## hexagonal LaPdGe in P6_3/mmc, no. 194, face: (0 0 1), element: Pd
r²SCAN results
surface energy of the lowest termination of (001): 0.89 J/m²
work function of the lowest termination of (001): 3.09 eV
share of Pd in (001) as seen from above: 23 %

## rhombohedral Zr19C16As4 in R-3m, no. 166, face: (0 0 1)
r²SCAN results
surface energy of the lowest termination of (001): 0.09 J/m²
work function of the lowest termination of (001): 5.17 eV

## hexagonal TaIr7 in P-6m2, no. 187, face: (0 0 1)
r²SCAN results
surface energy of the lowest termination of (001): 2.27 J/m²
work function of the lowest termination of (001): 5.39 eV

## cubic Ra2Pa2O7 in Fd-3m, no. 227, face: (0 0 1)
r²SCAN results
surface energy of the lowest termination of (001): 0.74 J/m²

## monoclinic SrCa2Ni3Ir3 in C2, no. 5, face: (0 0 1)
r²SCAN results
surface energy of the lowest termination of (001): 0.68 J/m²
work function of the lowest termination of (001): 1.79 eV

## pyrochlore Sc2Si2O7 in Fd-3m
r²SCAN results
surface energy of the lowest termination of (001): 1.79 J/m²

## RaSnO3 in Pm-3m, face: (0 0 1)
r²SCAN+rVV10 results
surface energy of the lowest termination of (001): 0.71 J/m²

## cubic La3Lu2Al3O12 in Ia-3d, no. 230, face: (0 0 1)
r²SCAN results
surface energy of the lowest termination of (001): 1.28 J/m²

## tetragonal silver indium ditelluride in P-4m2, no. 115, face: (0 0 1)
r²SCAN+rVV10 results
surface energy of the lowest termination of (001): 0.31 J/m²

## hexagonal Sc2Zr7N10 in P6_3/mmc, no. 194, face: (0 0 1)
r²SCAN results
surface energy of the lowest termination of (001): 0.33 J/m²
work function of the lowest termination of (001): 5.70 eV

## tetragonal Ba2Sr3Ni2Sc4Si2O10 in I4/mmm, no. 139, face: (0 0 1)
r²SCAN results
surface energy of the lowest termination of (001): 1.04 J/m²
work function of the lowest termination of (001): 1.80 eV

## Ca2Ni7Rh3 in P6/mmm, face: (0 0 1), element: Rh
r²SCAN results
surface energy of the lowest termination of (001): 1.04 J/m²
work function of the lowest termination of (001): 1.91 eV
share of Rh in (001) as seen from above: 64 %

## La3Cr2N6 in I4/mmm, face: (0 0 1)
r²SCAN results
surface energy of the lowest termination of (001): 0.35 J/m²
work function of the lowest termination of (001): 2.84 eV

## CsCl-type ZrIr, face: (0 0 1), element: Ir
r²SCAN results
surface energy of the lowest termination of (001): 1.86 J/m²
work function of the lowest termination of (001): 4.35 eV
share of Ir in (001) as seen from above: 50 %